Simulation summary

## PbGeAs2 [P-4m2, no. 115]
PBEsol+D3 results
volume: 28.1 Å³/atom

## ordered Sn0.5Si0.5C [Pmm2, no. 25]
PBEsol results
density of states within about 0.2 eV of the Fermi level: 0.329 states/eV per atom
mean Fermi velocity: 7.242 10⁵ m/s